r²SCAN run on InPt2ScSr [I-4m2], neutral platinum vacancy, relative to the pure elements, supercell of 25 atoms finished: ΔE_f = 2.6 eV
HSE run on Ni8CoFe3 [Cmmm], neutral iron vacancy (next to 1 Co and 11 Ni), relative to the pure elements, supercell of 24 atoms (remark: doubtful: it includes the strain energy of another functional's geometry) finished: ΔE_f = 2.6 eV
PET-OMAD-S (machine-learned potential) run on PdLa2Sb2 [P63mc], neutral lanthanum vacancy (site 1 of 2), relative to the pure elements, supercell of 40 atoms finished: ΔE_f = 3.2 eV
GGA-PBEsol run on WSn3S4Se4 [Cm], neutral S vacancy (site 2 of 3), 24-atom cell, from the pure elements finished: ΔE_f = 1.6 eV
SevenNet-0 (machine-learned potential) run on NiRuTa2Si2 [R3m], neutral ruthenium vacancy, relative to the pure elements, supercell of 24 atoms finished: ΔE_f = 0.4 eV
r²SCAN+D3(BJ) run on VW3S7Te [P3m1], neutral tungsten vacancy (site 3 of 3), relative to the pure elements, supercell of 36 atoms finished: ΔE_f = 6.0 eV
BEEF-vdW run on Zr5TiZn6 [Cmmm], neutral Zn vacancy (next to 1 Ti, 6 Zn and 7 Zr), 36-atom cell, from the pure elements (remark: doubtful: it includes the strain energy of another functional's geometry) finished: ΔE_f = 1.7 eV
r²SCAN run on AlPdPt6 [P4/mmm], neutral aluminum vacancy, relative to the pure elements, supercell of 32 atoms (remark: doubtful) finished: ΔE_f = 3.5 eV
PET-MAD-S 1.6 (machine-learned potential) run on RaThN2 [P63/mmc], neutral Ar interstitial, 32-atom cell, from the pure elements finished: ΔE_f = 5.9 eV
HSE run on WTa3C3 [R3m], neutral tungsten self-interstitial, relative to the pure elements, supercell of 28 atoms (remark: doubtful: it includes the strain energy of another functional's geometry) finished: ΔE_f = 9.7 eV
GGA-PBEsol run on Rh2IrTa3 [P4/mmm], neutral antisite rhodium on the tantalum sublattice (next to 8 Rh and 4 Ta), relative to the pure elements, supercell of 24 atoms finished: ΔE_f = -0.2 eV
PET-OMat-S (machine-learned potential) run on PtCuAl [P-3m1], neutral Al vacancy, 36-atom cell, from the pure elements finished: ΔE_f = 2.3 eV
PET-OMat-S (machine-learned potential) run on Mo2V2S7Te [P3m1], neutral Te-on-S antisite (site 6 of 7), 36-atom cell, from the pure elements (remark: doubtful: it includes the strain energy of another functional's geometry) finished: ΔE_f = 0.9 eV
r²SCAN+D3(BJ)-ATM run on CsKCdSn [Amm2], neutral Cd-on-Sn antisite (site 2 of 2), 32-atom cell, from the pure elements finished: ΔE_f = 1.5 eV
r²SCAN+SOC run on WHfC [P31m], neutral tungsten self-interstitial, relative to the pure elements, supercell of 27 atoms (remark: doubtful: it includes the strain energy of another functional's geometry) finished: ΔE_f = 7.1 eV
r²SCAN run on Nb2PdS2Se4 [C2/m], neutral antisite sulfur on the selenium sublattice (next to 2 Nb and 1 Pd), relative to the pure elements, supercell of 27 atoms (remark: doubtful: it includes the strain energy of another functional's geometry) finished: ΔE_f = -0.2 eV